{"formula": "wurtzite-type Zn0.67Mg0.33O(0001) capacitor with Al-terminated RuAl(001) electrodes at zero bias", "case": "8 cation planes thick, ordered alloy with zigzag chains of the rarer cation, CsCl-type RuAl strained to fit the film, abrupt single-domain model, at the interface that the polarization points toward", "xc": "r2SCAN+rVV10", "remark": "not checked against measurements; the electrode is strained by up to 5.9%; the film reconstructed here", "interfacial O–Al contact density (O in the film, Al in the electrode) [per nm²]": 2.4, "minimum O(film)–Al(electrode) interatomic distance d_min [angstrom]": 1.86, "average O(film)–Al(electrode) bond length [angstrom]": 1.87, "interfacial Zn–Al contact density (Zn in the film, Al in the electrode) [per nm²]": 13.5, "minimum Zn(film)–Al(electrode) interatomic distance d_min [angstrom]": 2.55, "average Zn(film)–Al(electrode) bond length [angstrom]": 2.75}
{"formula": "(001)-oriented polar orthorhombic Hf0.5Zr0.5O2 film (space group Pca2_1) between two short-circuited RuAl(110) electrodes", "case": "8 cation planes thick, ordered alloy, CsCl-type RuAl strained to fit the film, abrupt single-domain model, polarization counted from cubic fluorite, with 1 O added for each outermost cation at its top interface, polarized toward the top interface, at the interface that the polarization points away from", "xc": "r2SCAN+rVV10", "remark": "not checked against measurements", "interfacial O–Al contact density (O in the film, Al in the electrode) [per nm²]": 7.6, "minimum O(film)–Al(electrode) interatomic distance d_min [angstrom]": 1.83, "average O(film)–Al(electrode) bond length [angstrom]": 1.86, "interfacial O–Ru contact density (O in the film, Ru in the electrode) [per nm²]": 11.4, "minimum O(film)–Ru(electrode) interatomic distance d_min [angstrom]": 2.14, "average O(film)–Ru(electrode) bond length [angstrom]": 2.22}
{"formula": "shorted capacitor of polar (Pca21) Hf0.5Zr0.5O2 (001) on Ti-ended TiN(111) and under RuAl(110)", "case": "8 cation planes thick, ordered alloy, rock-salt TiN and CsCl-type RuAl strained to fit the film, abrupt single-domain model, polarization counted from cubic fluorite, polarized toward the top interface, at the interface that the polarization points toward", "xc": "r2SCAN+rVV10", "remark": "not checked against measurements; the film reconstructed here", "interfacial O–Al contact density (O in the film, Al in the electrode) [per nm²]": 5.0, "minimum O(film)–Al(electrode) interatomic distance d_min [angstrom]": 1.82, "average O(film)–Al(electrode) bond length [angstrom]": 1.94, "interfacial O–Ru contact density (O in the film, Ru in the electrode) [per nm²]": 5.0, "minimum O(film)–Ru(electrode) interatomic distance d_min [angstrom]": 2.19, "average O(film)–Ru(electrode) bond length [angstrom]": 2.25}